Simulation summary

HSE06@PBE predicts that the (11-20) surface of SnSi3 (space group R3m) (4.1 Å film, hydrogen-capped) has an E_vac − E_VBM of 5.5 eV.

DFT (LDA) predicts that trigonal AlAsCa(11-20) surface (space group P3m1, No. 156) (thickness t = 4.0 Å) has an E_vac − E_VBM of 3.7 eV.

DFT-PBEsol predicts that a neutral Sn-on-Te antisite in a sheet of SnPtTeSSe2 (36-atom cell) (remark: doubtful) has an E_vac − E_VBM of 5.0 eV.

PBE+U predicts that a sheet of GeCrTe3 has an E_vac − E_VBM of 4.8 eV.